DFT results

compound & symmetry & functional & remark & result \\
\hline
Br₆InLi₂Rb & R3̄, No. 148 & r2SCAN+rVV10 & - & formation energy relative to the convex hull 18 meV per atom; cohesive energy 3.06 eV/atom; density 3.60 g/cc \\
GaNi₈Si₂ & C2/m, No. 12 & r2SCAN & metallic, and in good metals electrons carry most of the heat & K/μ 3.09; longitudinal sound velocity 5.78 km s⁻¹; transverse sound velocity 2.75 km s⁻¹; vm 3.09 km s⁻¹; Debye temperature θD 416 K; theoretical minimum κL 1.3 W m⁻¹ K⁻¹ \\